At the r²SCAN level, orthorhombic GaPd₂La(101) surface [Pnma, no. 62] shows a surface energy γ of 1.04 J/m^2.
At the r²SCAN level, the (321) surface of bcc Fe [Im-3m] shows a surface energy γ of 2.61 J/m^2. When Fe (δ, Im-3m) is measured, the mean surface energy is 1.91 J/m² (at melting point, in argon, zero creep).
At the r²SCAN level, cubic Ir₂Zr₃Ho(111) surface [Fd-3m, no. 227] shows a surface energy γ of 1.45 J/m^2.
At the GGA-PBEsol level, the (01-12) surface of V2C [P-3m1] shows a surface energy γ of 2.99 J/m^2.
At the r²SCAN+rVV10 level, the (001) surface of RbAg2CuTe2 [C2/m] shows a surface energy γ of 0.36 J/m^2.
At the r²SCAN level, orthorhombic CoW₂B₂(112) surface [Immm, no. 71] (spin polarization neglected) shows a surface energy γ of 3.28 J/m^2.
At the r²SCAN level, orthorhombic Sn₆CoSc₂(041) surface [Cmmm, no. 65] (spin polarization neglected) shows a surface energy γ of 0.86 J/m^2.
According to r²SCAN, orthorhombic AgHf(111) surface [Cmcm, no. 63] has a surface energy γ of 1.40 J/m^2.
According to r²SCAN+rVV10, the (111) surface of Cu2CdGeTe2Se2 [C2] (remark: may be polar) has a surface energy γ of 0.55 J/m^2.
According to r²SCAN, the (012) surface of K2FeC4O4 [Fddd] (no spin) (remark: perhaps lowered by a distortion) has a surface energy γ of 0.21 J/m^2.
According to r²SCAN+rVV10, monoclinic digallium pentatelluride(001) surface [C2/m, no. 12] has a surface energy γ of 0.15 J/m^2.
At the r²SCAN level, hexagonal InSc₂N(0001) surface [P6₃/mmc, no. 194] shows a surface energy γ of 1.61 J/m^2.
At the r²SCAN level, orthorhombic yttrium vanadate(112) surface [Cmcm, no. 63] shows a surface energy γ of 0.75 J/m^2.
At the r²SCAN level, orthorhombic ZrGeSi(151) surface [Cmcm, no. 63] shows a surface energy γ of 1.44 J/m^2.
At the r²SCAN level, monoclinic LaN₂(10-1) surface [C2/c, no. 15] shows a surface energy γ of 0.80 J/m^2.
According to r²SCAN+rVV10, orthorhombic InZnAgSe₃(101) surface [C222₁, no. 20] has a surface energy γ of 0.47 J/m^2.